First-principles data

According to DFT-HSE06, a nitrogen–silicon divacancy (Va_{N}–Va_{Si}) in β-trisilicon tetranitride (charge 0, spin 1/2, on the N site with 3 Si at a mean 1.73 Å, about Cs symmetry, nucleus: N with 2 Si at 1.62 to 1.63 Å, 3.06 Å from the atom with the most spin, mean of 2 alike) has a PAW-sphere p spin population of the atom of 0.038 electrons.
At the r²SCAN+rVV10 level, the reaction 1/2 N2(g) → N(surface) on bare Ru(0001) following nitrogen adsorption, 5.3 × 10¹⁴ cm⁻² N added (0.76 nm² slab cell) (remark: this method missed its lab check) shows a mean energy change of the reaction on going from zero to this coverage of -1.05 eV and a mean ΔE_rxn from 4.0 nm⁻² up to this coverage of -0.48 eV.